DFT results

CH3CH(CH3)OH(ads) → CH3CH(CH3)O(ads) + H(ads) on Mo(110) at a F precoverage of 10.7 nm⁻², periodic surface cell of 1.12 square nanometres by harmonic transition-state theory on r2SCAN+rVV10//rev-vdW-DF2 (remark: the same calculation in rev-vdW-DF2 missed its lab check on clean surfaces' barriers; the layer has a lower arrangement that the search missed; the barrier may be too high, as the path starts above the reactants' lowest state; any barrier to entering the layer is left out; may be too fast, as any rise to the separated fragments isn't counted) -> log10 γ (reaction probability per gas-phase collision with the surface, no blocking by the layer, 300 °C) 0.0
RuCl2(CO)3(ads) → RuCl(CO)3(ads) + Cl(ads) on Ru(0001) at a Zn precoverage of 15.7 nm⁻², periodic surface cell of 1.02 square nanometres by harmonic transition-state theory on rev-vdW-DF2 (remark: this method missed its lab check on clean surfaces' barriers; may be too fast, as any rise to the separated fragments isn't counted) -> log10 of the probability of reaction per surface impingement from the gas at 300 °C 0.0
step CH3CH2OH* → CH2CH2OH* + H* on hfac-precovered Rh(111) (1.3 hfac/nm²), 1.57 nm² cell, hfac: hexafluoroacetylacetonate by harmonic transition-state theory on RPBE//rev-vdW-DF2 (remark: any barrier to entering the layer is left out) -> log10 γ (reaction probability per gas-phase collision with the surface, no blocking by the layer, 300 °C) -10.6
H elimination from adsorbed Ir(hfac)(CO)2, Ir(hfac)(CO)2* → Ir(CF3C(O)CC(CF3)O)(CO)2* + H*, on Ir(111) at a NH precoverage of 5.6 nm⁻², 1.61 nm² cell, hfac: hexafluoroacetylacetonate by harmonic transition-state theory on rev-vdW-DF2 (remark: this method missed its lab check on clean surfaces' barriers; the layer has a lower arrangement that the search missed; the barrier may be too high, as the path starts above the reactants' lowest state; counts from the reactant's rearranged layer; the top may be too high, as its layer is in a higher form than the reactant's; the search may have missed a lower arrangement of the layer; may be too fast, as any rise to the separated fragments isn't counted) -> log10 γ (reaction probability per gas-phase collision with the surface, no blocking by the layer, 300 °C) 0.0